{"formula": "Cd6STe5", "sg": "P3m1", "case": "neutral Cd vacancy (site 4 of 6), 36-atom cell", "xc": "PBEsol", "remark": "doubtful", "total magnetic moment per cell [μ_B]": 0.215, "max. atomic spin moment ms [μ_B]": 0.032}
{"formula": "Ga6Te5Se", "sg": "Cm, #8", "case": "sheet, 1L", "xc": "TASK", "remark": "doubtful", "electron affinity χ [eV]": 2.93}
{"formula": "SbGaTe3", "sg": "P21/m", "xc": "SCAN+rVV10", "remark": "doubtful: it includes the strain energy of another functional's geometry", "ΔEf [eV per atom]": -0.14}
{"formula": "BiIrTh", "case": "(110) film, thickness ~7 Å, Y replacing the outermost Th atoms", "xc": "HSE06", "calculated bandgap [eV]": 0.00}
{"formula": "AlAgSe2O8", "sg": "C2/m, #12", "case": "In_{Al}, substituted fraction x = 1/4", "xc": "r2SCAN", "substitution energy [eV]": 3.72}
{"formula": "Ag2GeS2Te", "sg": "Imm2", "case": "(100) surface, 4.1 Å film", "xc": "r2SCAN", "electron affinity χ [eV]": 3.78}
{"formula": "Pt3Mo(110) slab", "sg": "Pmmm, #47", "case": "9.0 Å thick film", "xc": "HSE06", "calculated bandgap [eV]": 0.00}
{"formula": "SrAs2S6", "sg": "P-31m", "xc": "TM", "volume per atom [Å^3/atom]": 23.2}
{"formula": "Pt5RuTi2", "sg": "Pbam, #55", "case": "neutral Ti_{Pt} (site 3 of 3), supercell size: 32 atoms, reference: pure elements", "xc": "PBEsol", "E_form [eV]": -0.28}
{"formula": "Pt2Rh2TiScMg2", "sg": "P-42m, #111", "xc": "MS-B86bl", "density of states N(E) averaged over approximately EF ± 0.4 eV [states/eV per atom]": 0.500}
{"formula": "Ge3Si", "sg": "Pmma, #51", "case": "As_{Ge} (site 1 of 3), substituted fraction x = 1/24", "xc": "PBEsol", "substitution energy [eV]": 0.50}
{"formula": "Cr3PtAu4", "sg": "Cmmm", "xc": "PET-OMat-S (machine-learned potential)", "remark": "not the ground state", "compression modulus [GPa]": 134}
{"formula": "Ir3Mo2B5", "sg": "Imm2, #44", "xc": "HSE06", "density of states N(E) averaged over approximately EF ± 0.4 eV [states/eV per atom]": 0.254}
{"formula": "NbTa2Sc3C6(010) slab", "sg": "C2/m, #12", "case": "9.5 Å thick film", "xc": "r2SCAN+SOC", "remark": "doubtful: it includes the strain energy of another functional's geometry", "surface formation energy [J m⁻²]": 3.21}
{"formula": "CoCr2O4 (cobalt chromite)", "sg": "I41/amd, #141", "case": "Ga_{Co}, substituted fraction x = 1/4", "xc": "PBEsol", "substitution energy [eV]": -1.15}
{"formula": "BeP2 (beryllium diphosphide)", "sg": "P41212, #92", "case": "(001) facet, 12.7 Å thick film", "xc": "HSE06", "calculated Eg^dir [eV]": 2.357}